{"compound": "GaZnMg(001)", "space_group": "C2/m, #12", "system": "thickness t = 14.8 Å", "method": "r²SCAN", "mean nearest-neighbour distance [Å]": 2.628, "extent of the slab's atomic coordinates along the surface normal [Å]": 12.97, "minimum nearest-neighbour distance [Å]": 2.486}
{"compound": "AuYSi(112̄0)", "space_group": "P6₃mc, #186", "system": "thickness t = 8.5 Å", "method": "r²SCAN", "mean nearest-neighbour distance [Å]": 2.607, "extent of the slab's atomic coordinates along the surface normal [Å]": 6.537, "minimum nearest-neighbour distance [Å]": 2.420}
{"compound": "Al₃Ni₂Nb(110)", "space_group": "P4/mmm, #123", "system": "thickness t = 6.0 Å", "method": "r²SCAN", "mean nearest-neighbour distance [Å]": 2.493, "extent of the slab's atomic coordinates along the surface normal [Å]": 4.310, "minimum nearest-neighbour distance [Å]": 2.378}
{"compound": "ZnCo₂Sc₃(110)", "space_group": "P4/mmm, #123", "system": "thickness t = 8.7 Å", "method": "r²SCAN", "mean nearest-neighbour distance [Å]": 2.617, "extent of the slab's atomic coordinates along the surface normal [Å]": 6.816, "minimum nearest-neighbour distance [Å]": 2.466}
{"compound": "Ir2Rh7", "space_group": "P-31m", "system": "(11-20) surface, 9.3 Å film", "method": "r²SCAN", "mean nearest-neighbour distance [Å]": 2.620, "extent of the slab's atomic coordinates along the surface normal [Å]": 8.267, "minimum nearest-neighbour distance [Å]": 2.601}
{"compound": "Pb₂AlHf₅", "system": "thin film exposing the (101) face, roughly 7 Å in thickness, outermost Pb sites occupied by Ge", "method": "GGA-PBEsol", "mean nearest-neighbour distance [Å]": 2.830, "z_max − z_min of the atomic positions [Å]": 6.226, "substituent–host nearest-neighbor distance in the film [Å]": 2.757}
{"compound": "Bi₂La₃Se(101̄0)", "space_group": "P3̄m1, #164", "system": "thickness t = 11.7 Å", "method": "GGA-PBEsol", "mean nearest-neighbour distance [Å]": 3.058, "extent of the slab's atomic coordinates along the surface normal [Å]": 10.61, "minimum nearest-neighbour distance [Å]": 2.842}
{"compound": "VWO₄(100)", "space_group": "P4̄2₁m, #113", "system": "thickness t = 9.4 Å", "method": "r²SCAN", "mean nearest-neighbour distance [Å]": 1.888, "extent of the slab's atomic coordinates along the surface normal [Å]": 9.623, "minimum nearest-neighbour distance [Å]": 1.821}
{"compound": "MnKF₄(010)", "space_group": "P2₁/c, #14", "system": "thickness t = 7.7 Å", "method": "HSE", "mean nearest-neighbour distance [Å]": 1.960, "extent of the slab's atomic coordinates along the surface normal [Å]": 7.188, "minimum nearest-neighbour distance [Å]": 1.796}
{"compound": "Sc₃CF₃", "space_group": "R3̄, #148", "system": "ultrathin sheet, 1-layer slab", "method": "r2SCAN+D3(BJ)", "mean nearest-neighbour distance [Å]": 2.167, "z_max − z_min of the atomic positions [Å]": 4.850, "a-axis lattice constant [Å]": 5.606}
{"compound": "CaAs₂(010)", "space_group": "P2₁/m, #11", "system": "thickness t = 7.5 Å", "method": "r²SCAN", "mean nearest-neighbour distance [Å]": 2.573, "extent of the slab's atomic coordinates along the surface normal [Å]": 5.819, "minimum nearest-neighbour distance [Å]": 2.329}
{"compound": "ZnNi₈Co₂(100)", "space_group": "C2/m, #12", "system": "thickness t = 12.2 Å", "method": "r²SCAN", "mean nearest-neighbour distance [Å]": 2.400, "extent of the slab's atomic coordinates along the surface normal [Å]": 11.37, "minimum nearest-neighbour distance [Å]": 2.317}
{"compound": "ZnNiRhHf(100)", "space_group": "I4̄m2, #119", "system": "thickness t = 4.0 Å", "method": "r²SCAN", "mean nearest-neighbour distance [Å]": 2.523, "extent of the slab's atomic coordinates along the surface normal [Å]": 2.150, "minimum nearest-neighbour distance [Å]": 2.503}
{"compound": "Ag₅AuY₆(001)", "space_group": "P2/m, #10", "system": "thickness t = 22.8 Å", "method": "r²SCAN", "mean nearest-neighbour distance [Å]": 3.050, "extent of the slab's atomic coordinates along the surface normal [Å]": 20.54, "minimum nearest-neighbour distance [Å]": 2.985}
{"compound": "AlCuSTe(010)", "space_group": "Cc, #9", "system": "thickness t = 15.9 Å", "method": "HSE", "mean nearest-neighbour distance [Å]": 2.356, "extent of the slab's atomic coordinates along the surface normal [Å]": 15.04, "minimum nearest-neighbour distance [Å]": 2.248}
{"compound": "Mo₂Se₃Te", "space_group": "C2/m, #12", "system": "ultrathin sheet, 2L", "method": "HSE06+D3", "mean nearest-neighbour distance [Å]": 2.538, "z_max − z_min of the atomic positions [Å]": 10.24, "average layer spacing d_avg [Å]": 6.587}
{"compound": "Sn₂FeLiO₆(001)", "space_group": "C2/c, #15", "system": "thickness t = 5.5 Å", "method": "HSE", "remark": "not the ground state", "mean nearest-neighbour distance [Å]": 1.928, "extent of the slab's atomic coordinates along the surface normal [Å]": 4.498, "minimum nearest-neighbour distance [Å]": 1.866}
{"compound": "Al₃Pd₂PtZr₃(101̄0)", "space_group": "P6̄2m, #189", "system": "thickness t = 6.0 Å", "method": "r²SCAN", "mean nearest-neighbour distance [Å]": 2.611, "extent of the slab's atomic coordinates along the surface normal [Å]": 4.517, "minimum nearest-neighbour distance [Å]": 2.533}
{"compound": "La3Ni3Ge2", "space_group": "Cmcm", "system": "(001) surface, 7.9 Å film", "method": "r²SCAN", "mean nearest-neighbour distance [Å]": 2.542, "extent of the slab's atomic coordinates along the surface normal [Å]": 5.539, "minimum nearest-neighbour distance [Å]": 2.327}
{"compound": "Cd₂SeTe(010)", "space_group": "Cm, #8", "system": "thickness t = 8.9 Å", "method": "HSE", "mean nearest-neighbour distance [Å]": 2.660, "extent of the slab's atomic coordinates along the surface normal [Å]": 7.479, "minimum nearest-neighbour distance [Å]": 2.577}
{"compound": "AuAg4In", "system": "(100) film, about 13 Å thick (on the ordered crystal's own axes), with Ni for the outermost Ag", "method": "GGA-PBEsol", "mean nearest-neighbour distance [Å]": 2.649, "z_max − z_min of the atomic positions [Å]": 10.17, "substituent–host nearest-neighbor distance in the film [Å]": 2.532}
{"compound": "Sn₄CuCo₂(101̄1)", "space_group": "R3̄m, #166", "system": "thickness t = 10.5 Å", "method": "r²SCAN", "mean nearest-neighbour distance [Å]": 2.559, "extent of the slab's atomic coordinates along the surface normal [Å]": 9.061, "minimum nearest-neighbour distance [Å]": 2.512}
{"compound": "AlPtBa₂(112̄0)", "space_group": "R3m, #160", "system": "thickness t = 4.4 Å", "method": "r²SCAN", "mean nearest-neighbour distance [Å]": 2.777, "extent of the slab's atomic coordinates along the surface normal [Å]": 3.014, "minimum nearest-neighbour distance [Å]": 2.445}
{"compound": "WNi3", "space_group": "I4/mmm", "system": "(100) surface, 3.5 Å film", "method": "r²SCAN", "mean nearest-neighbour distance [Å]": 2.408, "extent of the slab's atomic coordinates along the surface normal [Å]": 1.969, "minimum nearest-neighbour distance [Å]": 2.384}